DFT results

cyclic adsorbate cyclo[CH2CH2CH2CH2CH2CH2] on a Mo(110) slab
functional: detailed balance with unit sticking on r2SCAN+rVV10//rev-vdW-DF2
remark: the same calculation in rev-vdW-DF2 missed its lab check on binding energies
log₁₀ of the desorption rate coefficient in s⁻¹ at 200 °C: 7.3
log₁₀ of the desorption rate coefficient in s⁻¹ at 300 °C: 8.6
log₁₀ of the desorption rate coefficient in s⁻¹ at 400 °C: 9.5

BH2Cl adsorbed on Ru(0001)
functional: detailed balance with unit sticking on RPBE//rev-vdW-DF2
remark: the same calculation in rev-vdW-DF2 missed its lab check on binding energies
log₁₀ of the desorption rate coefficient in s⁻¹ at 200 °C: -1.6
log₁₀ of the desorption rate coefficient in s⁻¹ at 300 °C: 1.7
log₁₀ of the desorption rate coefficient in s⁻¹ at 400 °C: 4.0

CH3NH2/C54-TiSi2(131) (Si/Ti-terminated, axis convention a < b < c)
functional: detailed balance with unit sticking on optB88-vdW//rev-vdW-DF2
remark: the same calculation in rev-vdW-DF2 missed its lab check on binding energies
log₁₀ of the desorption rate coefficient in s⁻¹ at 200 °C: -0.5
log₁₀ of the desorption rate coefficient in s⁻¹ at 300 °C: 2.3
log₁₀ of the desorption rate coefficient in s⁻¹ at 400 °C: 4.3

Hacac(ads) on Rh(211), Hacac: acetylacetone (enol)
functional: detailed balance with unit sticking on rev-vdW-DF2
remark: this method missed its lab check on binding energies
log₁₀ of the desorption rate coefficient in s⁻¹ at 200 °C: -2.4
log₁₀ of the desorption rate coefficient in s⁻¹ at 300 °C: 1.2
log₁₀ of the desorption rate coefficient in s⁻¹ at 400 °C: 3.7

Al(N(CH3)2)2(CH3O) adsorbed on Al-terminated Al3Ta(110)
functional: detailed balance with unit sticking on rev-vdW-DF2
remark: this method missed its lab check on binding energies
log₁₀ of the desorption rate coefficient in s⁻¹ at 200 °C: -14.2
log₁₀ of the desorption rate coefficient in s⁻¹ at 300 °C: -8.0
log₁₀ of the desorption rate coefficient in s⁻¹ at 400 °C: -3.7

Ir(EtCp)(chd) adsorbed on Ir(111), chd: 1,3-cyclohexadiene
functional: detailed balance with unit sticking on optB88-vdW//rev-vdW-DF2
remark: the same calculation in rev-vdW-DF2 missed its lab check on binding energies
log₁₀ of the desorption rate coefficient in s⁻¹ at 200 °C: 3.9
log₁₀ of the desorption rate coefficient in s⁻¹ at 300 °C: 6.4
log₁₀ of the desorption rate coefficient in s⁻¹ at 400 °C: 8.2

MoOI3* on Si-terminated Mo3Si(110)
functional: detailed balance with unit sticking on optB88-vdW//rev-vdW-DF2
remark: the same calculation in rev-vdW-DF2 missed its lab check on binding energies
log₁₀ of the desorption rate coefficient in s⁻¹ at 200 °C: -23.4
log₁₀ of the desorption rate coefficient in s⁻¹ at 300 °C: -16.0
log₁₀ of the desorption rate coefficient in s⁻¹ at 400 °C: -10.8

adsorbed SiHCl3 on silicon-terminated MoSi2(10-11) (hexagonal polymorph)
functional: detailed balance with unit sticking on rev-vdW-DF2
remark: this method missed its lab check on binding energies
log₁₀ of the desorption rate coefficient in s⁻¹ at 200 °C: 12.1
log₁₀ of the desorption rate coefficient in s⁻¹ at 300 °C: 12.7
log₁₀ of the desorption rate coefficient in s⁻¹ at 400 °C: 13.0

SiH3Br/W(110) adsorption system
functional: detailed balance with unit sticking on RPBE//rev-vdW-DF2
remark: the same calculation in rev-vdW-DF2 missed its lab check on binding energies; some starts fell apart, so it may be short-lived
log₁₀ of the desorption rate coefficient in s⁻¹ at 200 °C: -5.5
log₁₀ of the desorption rate coefficient in s⁻¹ at 300 °C: -1.6
log₁₀ of the desorption rate coefficient in s⁻¹ at 400 °C: 1.0

adsorbed Al(CH2CHCH2)I2 on Al/Ni-terminated NiAl(110)
functional: detailed balance with unit sticking on r2SCAN+rVV10//rev-vdW-DF2
remark: the same calculation in rev-vdW-DF2 missed its lab check on binding energies; a bond is so stretched that an adsorbate may be little more than its pieces; some starts fell apart, so it may be short-lived
log₁₀ of the desorption rate coefficient in s⁻¹ at 200 °C: -8.6
log₁₀ of the desorption rate coefficient in s⁻¹ at 300 °C: -4.0
log₁₀ of the desorption rate coefficient in s⁻¹ at 400 °C: -0.7

atomic Br adsorbed on Si-terminated ZrSi2(021) (axes c < a < b)
functional: detailed balance with unit sticking on rev-vdW-DF2
remark: this method missed its lab check on binding energies
log₁₀ of the desorption rate coefficient in s⁻¹ at 200 °C: -22.5
log₁₀ of the desorption rate coefficient in s⁻¹ at 300 °C: -16.1
log₁₀ of the desorption rate coefficient in s⁻¹ at 400 °C: -11.6

CH2NH on Si-terminated tetragonal WSi2(112)
functional: detailed balance with unit sticking on rev-vdW-DF2
remark: this method missed its lab check on binding energies
log₁₀ of the desorption rate coefficient in s⁻¹ at 200 °C: -1.2
log₁₀ of the desorption rate coefficient in s⁻¹ at 300 °C: 2.0
log₁₀ of the desorption rate coefficient in s⁻¹ at 400 °C: 4.3

CO/Pt(111) adsorption system
functional: detailed balance with unit sticking on r2SCAN+rVV10//rev-vdW-DF2
remark: the same calculation in rev-vdW-DF2 missed its lab check on binding energies
log₁₀ of the desorption rate coefficient in s⁻¹ at 200 °C: -6.1
log₁₀ of the desorption rate coefficient in s⁻¹ at 300 °C: -2.2
log₁₀ of the desorption rate coefficient in s⁻¹ at 400 °C: 0.5

adsorbed Al(C2H5)Br2 on Al/Sc-terminated Al3Sc(111)
functional: detailed balance with unit sticking on optB88-vdW//rev-vdW-DF2
remark: the same calculation in rev-vdW-DF2 missed its lab check on binding energies; some starts fell apart, so it may be short-lived
log₁₀ of the desorption rate coefficient in s⁻¹ at 200 °C: -4.3
log₁₀ of the desorption rate coefficient in s⁻¹ at 300 °C: -0.5
log₁₀ of the desorption rate coefficient in s⁻¹ at 400 °C: 2.0

AlH2Cl adsorbed on Al-terminated γ-TiAl(110)
functional: detailed balance with unit sticking on r2SCAN+rVV10//rev-vdW-DF2
remark: the same calculation in rev-vdW-DF2 missed its lab check on binding energies; a bond is so stretched that an adsorbate may be little more than its pieces; the slab's lower magnetic state isn't used
log₁₀ of the desorption rate coefficient in s⁻¹ at 200 °C: -7.4
log₁₀ of the desorption rate coefficient in s⁻¹ at 300 °C: -3.2
log₁₀ of the desorption rate coefficient in s⁻¹ at 400 °C: -0.3

SiH3N(C(CH3)(NCH(CH3)2))(CH(CH3)2)* on Ni/Si-terminated NiSi(111)
functional: detailed balance with unit sticking on optB88-vdW//rev-vdW-DF2
remark: the same calculation in rev-vdW-DF2 missed its lab check on binding energies
log₁₀ of the desorption rate coefficient in s⁻¹ at 200 °C: 4.6
log₁₀ of the desorption rate coefficient in s⁻¹ at 300 °C: 7.2
log₁₀ of the desorption rate coefficient in s⁻¹ at 400 °C: 9.0

AlF3 adsorbed on Al/Co-terminated CoAl(110)
functional: detailed balance with unit sticking on r2SCAN+rVV10//rev-vdW-DF2
remark: the same calculation in rev-vdW-DF2 missed its lab check on binding energies; the slab's lower magnetic state isn't used
log₁₀ of the desorption rate coefficient in s⁻¹ at 200 °C: -4.4
log₁₀ of the desorption rate coefficient in s⁻¹ at 300 °C: -0.7
log₁₀ of the desorption rate coefficient in s⁻¹ at 400 °C: 1.8

NH3 adsorbed on Ru/Si-terminated CsCl-type RuSi(110)
functional: detailed balance with unit sticking on optB88-vdW//rev-vdW-DF2
remark: the same calculation in rev-vdW-DF2 missed its lab check on binding energies
log₁₀ of the desorption rate coefficient in s⁻¹ at 200 °C: 6.1
log₁₀ of the desorption rate coefficient in s⁻¹ at 300 °C: 7.6
log₁₀ of the desorption rate coefficient in s⁻¹ at 400 °C: 8.7